Simulation summary

WC run on HfTi2Fe (P4/mmm) (remark: doubtful: it includes the strain energy of another functional's geometry) finished: formation enthalpy = -0.1 eV atom⁻¹
PBEsol run on TaSiC₂ (P3m1) finished: formation enthalpy = 0.0 eV atom⁻¹